Calculated properties

When a nanosheet of Ga2 S1 Se1 (strained +3% along both in-plane axes) is calculated with PET-OMAD-S (machine-learned potential), the total energy per atom referenced to zero strain is 14.51 meV/atom and the mean in-plane 2D stress (positive = tensile) is 2.555 N/m.

We ran MACE-MPA-0 (machine-learned potential) on ZrTaAlC (P63mc) and found that its energy per atom referenced to the P-3m1 atomic arrangement is -21.04 meV/atom.

We ran DFT (PBEsol) on MnPd2Ni (Pmm2) (+3.6% shear strain between [100] and [010]) and found that its near-Fermi-level density of states (DOS, window half-width ≈ 0.2 eV) is 1.183 states/eV per atom, its average electron speed at the Fermi level is 2.268 10⁵ m/s, its maximum local spin moment is 3.498 Bohr magnetons, its total energy per atom referenced to zero strain is 5.529 meV/atom and its tangential stress is 3.718 GPa.

We ran DFT (PBE) on 15R-zinc sulfide (-3% equibiaxial strain in (0001), other strain components zero) and found that its theoretical E_g is 2.21 eV. In the lab, unstrained ZnS (phase not stated) shows a band gap of 3.68 eV (300 K).

We ran DFT (PBE) on Mn1 Zn4 (Im-3m) (+1% uniaxial deformation along [001]) (remark: not the ground state) and found that its net spin moment is 0.00 Bohr magnetons per atom.

When a nanosheet of Fe1 P1 Te2 Zr1 is calculated with DFT (PBEsol) (remark: doubtful), the vacuum work function is 4.78 eV.

When Ba2 O6 Sn1 Zr1 (P4/mmm) (+2.4% (001) biaxial strain) is calculated with rigid-ion Morse (force field), the total energy per atom referenced to zero strain is 17.14 meV/atom and the direction-averaged in-plane stress σ_ip (positive for tension) is 7.488 GPa.

When Al1 In1 N6 Sc2 Y2 (P2/m) (-4.5% equibiaxial strain in (001), other strain components zero) is calculated with DFT (r2SCAN), the theoretical E_g is 0.80 eV.

We ran PW91 on SrLaNiO4 (Cmcm) and found that its ΔE_f is -2.51 eV/atom.

We ran DFT (PBEsol) on Nb2 Pd3 S8 (Pbam) and found that its hole effective mass (harmonic mean over directions) is 0.742 m₀.

We ran PBE+D3(BJ) on lanthanum tritelluride (Cmcm) and found that its longest Te bond length in the first coordination shell is 3.391 Å.

When Cr2PI (Pmn21) (+2% uniaxial strain along [001], other dimensions held) is calculated with DFT (PBE), the net spin moment is 0.00 Bohr magnetons per atom.

We ran DFT (PBEsol) on As4 Ga3 In1 (Amm2) (+4.5% equibiaxial strain in (001), other strain components zero) and found that its lowest zone-center optical phonon frequency (negative if imaginary) is 53.18 1/cm.

When Ti3TaCo12 (R-3m) (+1.2% biaxial strain in the (0001) plane) is calculated with DFT (LDA), the lattice parameter a is 5.017 Å, the unit-cell parameter c is 24.11 Å, the D_calc is 9.780 g/cm3, the avg. NN distance r_NN is 2.466 Å, the shortest Ti–X distance (X in the first shell) is 2.455 Å and the longest Ti bond length in the first coordination shell is 2.509 Å.

We ran DFT (LDA) on As2 F2 Sb1 V1 (P-6m2) and found that its near-Fermi-level density of states (DOS, window half-width ≈ 0.2 eV) is 0.372 states/eV per atom.

When Hg3Sb2 (Pn-3m) is calculated with AM05, the theoretical E_g is 0.00 eV.

When Ga6PAs3Sb2 (Pmm2) is calculated with PET-MAD-S 1.6+D3(BJ) (machine-learned potential), the ΔE_f is -0.35 eV/atom.

We ran DFT (LDA) on Hf1 O6 Pb2 Ti1 (Pmm2) and found that its V/N is 13.0 Å^3/atom.

We ran PBE+D3(BJ) on HfSnSe4 (C2/m) and found that its lattice parameter a is 13.94 Å, its cell parameter along the b axis is 3.770 Å, its unit-cell parameter c is 13.16 Å, its D_calc is 6.743 g/cm3, its avg. NN distance r_NN is 2.673 Å and its lattice parameter β (conventional cell) is 119.1 degrees.

When nonacobalt octasulfide (Fm-3m) (+1.5% (110) biaxial strain) is calculated with DFT (LDA), the near-Fermi-level density of states (DOS, window half-width ≈ 0.4 eV) is 0.440 states/eV per atom.

We ran PBE+U on Fe7 O15 Sr4 Tm2 (Cmmm) and found that its lattice parameter a is 4.008 Å, its cell parameter along the b axis is 50.19 Å and its unit-cell parameter c is 3.798 Å.

We ran DFT (PBEsol) on O8 Sc1 Ta2 Y1 (P2) (+1% uniaxial deformation along [010]) and found that its V/N is 12.1 Å^3/atom.

When Y4AlN5 (I4/mmm) (on the lattice of Sc4AlN5) is calculated with DFT (PBEsol) (remark: without LO-TO splitting), the top zone-centre optical mode is 917 1/cm.

We ran DFT (PBEsol) on Al8 Ba1 Sr1 (Cmmm) and found that its bulk elastic modulus is 55 GPa.